Simulation summary

## MgZnO₂:Hf (space group Pmc2₁) with Hf substituting 6.25% of Mg, [Hf_Mg] = 1.3×10²¹ cm⁻³, ordered alloy phase, periodic dopants in the neutral charge state, undoped r2SCAN lattice vectors, spin-orbit effects omitted
r²SCAN results
remark: not checked against measurements
number of conduction electrons per impurity atom: 2

## Zn2SnO4 (P4122) with Sb on 3.12% of the Zn sites (7.7×10²⁰ cm⁻³), periodic array of neutral dopants, site beside 4 O, at the undoped r2SCAN lattice, site symmetry 2, no spin-orbit coupling
LAK on r2SCAN geometries results
remark: not checked against measurements; one dopant per cell can't show mixed charge states
number of conduction electrons per impurity atom: 1

## Ga:MgZnO₂ (Pmc2₁) at [Ga] = 6.6×10²⁰ cm⁻³, i.e. 3.12% of the Mg sites, ordered alloy phase, periodic dopants in the neutral charge state, undoped r2SCAN lattice vectors, spin-orbit effects omitted
r²SCAN results
remark: not checked against measurements
number of conduction electrons per impurity atom: 1

## Zn₂SnO₄ (P₄₁₂₂) doped with Cl on 1.56% of the O sites (7.7×10²⁰ cm⁻³), periodic array of neutral dopants, site beside 3 Zn and 1 Sn, at the undoped r2SCAN lattice, no spin-orbit coupling
r²SCAN results
remark: not checked against measurements
number of conduction electrons per impurity atom: 1

## InGaZnO₄ (R3m) containing 1.4×10²¹ cm⁻³ of Lu_Zn defects (11.1% of Zn sites), Ga and Zn ordered into separate layers, periodic impurities in the neutral charge state, lattice vectors from r2SCAN before doping, SOC off
TASK on r2SCAN geometries results
remark: not checked against measurements
number of conduction electrons per impurity atom: 1

## Ge-doped cubic BN (F-43m) with 1.56% of the B sites substituted (1.3×10²¹ cm⁻³), neutral dopants arranged periodically, fixed undoped r2SCAN cell, without spin-orbit interaction
HSE06 on r2SCAN geometries results
remark: not checked against measurements
number of conduction electrons per impurity atom: 1
calculated undoped host band gap: 5.786 eV

## germanium-doped InSb (F-43m) with a dopant concentration of 4.5×10²⁰ atoms/cm³ (3.12% of the indium replaced), periodically repeated neutral impurity, at the pure host's r2SCAN+rVV10 lattice constants, SOC not included
r²SCAN results
remark: not checked against measurements
number of conduction electrons per impurity atom: 1

## γ-InSe (R3m) doped with Cl on 2% of the Se sites (3.4×10²⁰ cm⁻³), bulk layered host, neutral dopant superlattice, site next to 3 In on the +z side of its layer, pristine r2SCAN+rVV10 lattice constants, without spin-orbit coupling
LAK on r2SCAN+rVV10 geometries results
remark: not checked against measurements
number of conduction electrons per impurity atom: 1

## W-doped InGaZnO₄ (R3m, 6.25% of Zn sites, 7.7×10²⁰ cm⁻³), Ga and Zn on distinct layers, neutral supercell dopants, host r2SCAN lattice constants, 3m site symmetry, SOC neglected
r²SCAN results
remark: not checked against measurements; one dopant per cell can't show mixed charge states
number of conduction electrons per impurity atom: 2

## W-doped InGaZnO₄ (R3m, 4% of Zn sites, 4.9×10²⁰ cm⁻³), Ga and Zn on distinct layers, neutral supercell dopants, host r2SCAN lattice constants, 3m site symmetry, SOC neglected
TASK on r2SCAN geometries results
remark: not checked against measurements; one dopant per cell can't show mixed charge states
number of conduction electrons per impurity atom: 2

## Cl:MgZnO₂ (Pmc2₁) at [Cl] = 6.6×10²⁰ cm⁻³, i.e. 1.56% of the O sites, ordered alloy, periodic array of neutral dopants, site beside 2 Mg and 2 Zn, at the undoped r2SCAN lattice, site symmetry m, no spin-orbit coupling
r²SCAN results
remark: not checked against measurements; another form is close in energy, and other methods may prefer it
number of conduction electrons per impurity atom: 1

## silicon-doped BP (F-43m) with a dopant concentration of 6.7×10²⁰ atoms/cm³ (1.56% of the boron replaced), neutral dopants arranged periodically, fixed undoped r2SCAN cell, without spin-orbit interaction
r²SCAN results
remark: not checked against measurements
number of conduction electrons per impurity atom: 1

## MgZnO₂:H (space group Pmc2₁) with H substituting 6.25% of O, [H_O] = 2.6×10²¹ cm⁻³, ordered alloy, periodic array of neutral dopants, site beside 2 Mg and 2 Zn, at the undoped r2SCAN lattice, site symmetry m, no spin-orbit coupling
LAK on r2SCAN geometries results
remark: not checked against measurements; another form is close in energy, and other methods may prefer it
number of conduction electrons per impurity atom: 1

## Cl-substituted anatase TiO₂ (I41/amd) ([Cl] = 4.6×10²⁰ cm⁻³, 0.781% of O sites), q = 0 dopants in a periodic supercell, undoped-host r2SCAN lattice parameters, site symmetry Cs, scalar-relativistic
LAK on r2SCAN geometries results
remark: not checked against measurements; another form is close in energy, and other methods may prefer it
number of conduction electrons per impurity atom: 1

## γ-InSe (R3m) doped with Cl on 3.12% of the Se sites (5.3×10²⁰ cm⁻³), bulk layered host, neutral dopant superlattice, site next to 3 In on the +z side of its layer, pristine r2SCAN+rVV10 lattice constants, without spin-orbit coupling
LAK on r2SCAN+rVV10 geometries results
remark: not checked against measurements
number of conduction electrons per impurity atom: 1

## 2H-WS2 (P63/mmc) with Cl on 6.25% of the S sites (2.3×10²¹ cm⁻³), bulk layered crystal, periodic array of neutral dopants, at the undoped r2SCAN+rVV10 lattice, site symmetry 3m, no spin-orbit coupling
r2SCAN on r2SCAN+rVV10 geometries results
remark: not checked against measurements; another form is close in energy, and other methods may prefer it; one dopant per cell can't show mixed charge states
number of conduction electrons per impurity atom: 1

## HfS₂ in space group P-3m1 doped to 6.2×10²⁰ cm⁻³ with Br on the S sublattice (2.08% of sites), bulk layered host at its undoped r2SCAN+rVV10 lattice constants, regularly spaced neutral dopants, without spin-orbit effects
HSE06 on r2SCAN+rVV10 geometries results
remark: not checked against measurements
number of conduction electrons per impurity atom: 1
calculated undoped host band gap: 1.855 eV

## ZnO:Ge (P63mc, [Ge] = 1.2×10²¹ cm⁻³, 2.78% of Zn sites), neutral impurities periodically arranged on sites of 3m symmetry, undoped crystal's r2SCAN cell dimensions, no spin-orbit interaction
HSE06 on r2SCAN geometries results
remark: not checked against measurements; another form is close in energy, and other methods may prefer it
number of conduction electrons per impurity atom: 2

## tellurium-doped GaSb (F-43m) with a dopant concentration of 5.5×10²⁰ atoms/cm³ (3.12% of the antimony replaced), periodically repeated neutral impurity, at the pure host's r2SCAN+rVV10 lattice constants, SOC not included
r²SCAN results
remark: not checked against measurements
number of conduction electrons per impurity atom: 1

## MgZnO₂:Si (space group Pmc2₁) with Si substituting 6.25% of Zn, [Si_Zn] = 1.3×10²¹ cm⁻³, ordered alloy phase, periodic dopants in the neutral charge state, undoped r2SCAN lattice vectors, spin-orbit effects omitted
LAK on r2SCAN geometries results
remark: not checked against measurements
number of conduction electrons per impurity atom: 2

## rutile-phase GeO₂ (space group P42/mnm) with 2.08% of the Ge atoms replaced by Ta (7.5×10²⁰ cm⁻³), neutral dopants arranged periodically, fixed undoped r2SCAN cell, without spin-orbit interaction
LAK on r2SCAN geometries results
remark: not checked against measurements; one dopant per cell can't show mixed charge states; dopant states pin the Fermi level, so the carrier count is an estimate
number of conduction electrons per impurity atom: 0.04

## Si₃Ge:Te (P-4m2, [Te] = 3.8×10²⁰ cm⁻³, 3.12% of Ge sites), ordered alloy phase, periodic dopants in the neutral charge state, undoped r2SCAN lattice vectors, spin-orbit effects omitted
r²SCAN results
remark: not checked against measurements
number of conduction electrons per impurity atom: 2

## selenium-doped InSb (F-43m) with a dopant concentration of 4.5×10²⁰ atoms/cm³ (3.12% of the antimony replaced), periodically repeated neutral impurity, at the pure host's r2SCAN+rVV10 lattice constants, SOC not included
TASK on r2SCAN geometries results
remark: not checked against measurements
number of conduction electrons per impurity atom: 1

## BP (F-43m) with Se on 6.25% of the P sites (2.7×10²¹ cm⁻³), periodic array of neutral dopants, at the undoped r2SCAN lattice, no spin-orbit coupling
HSE06 on r2SCAN geometries results
remark: not checked against measurements
number of conduction electrons per impurity atom: 1
calculated undoped host band gap: 1.962 eV